r²SCAN+rVV10 predicts that BaSrPb [P21/m] has a ΔEf of -0.7 eV per atom.

rev-vdW-DF2 predicts that monoclinic BiRbF4 [P2_1] has a ΔEf of -2.6 eV per atom.

r²SCAN+rVV10 predicts that orthorhombic tungsten difluoride dioxide [Fmm2] has a ΔEf of -2.6 eV per atom.

r2SCAN meta-GGA predicts that monoclinic Ti4Sr3BaO12 [Cm] has a ΔEf of -3.4 eV per atom.